Simulation summary

| Compound | Space group | Functional | Result |
|---|---|---|---|
| K5BaPd9Se12 | #42 | DFT (r2SCAN) | net magnetic moment 0.00 μB/atom |
| Cu2SiTe3 | #9 | hybrid DFT (HSE06) | formation energy -0.20 eV/atom |
| Cs2Na10Pt14Cu8Zn | C2/m | DFT (r2SCAN) | bulk modulus 39 GPa |
| Li3NbO4 (trilithium niobate) | #121 | r²SCAN, Reuss's bound at 300 K | Reuss bulk modulus at 300 K by r2SCAN 59.8 GPa |